When a Ga atom (bonded to 4 O; to 5 O without the defect; 2.39 Å from the defect) at an O vacancy (charge 0; the missing O was bonded to 2 In, 1 Ga and 1 Zn; nearest metals In at 2.1 Å, Zn at 2.2 Å, In at 2.3 Å, Ga at 2.4 Å and Zn at 3.3 Å) in InGaZnO4 with an amorphous structure is calculated with DFT (r2SCAN) (remark: such values missed their lab check; a learned potential made the glass), the quadrupole coupling C_Q of ⁷¹Ga is 38.1 MHz and the field-gradient asymmetry η is 0.38.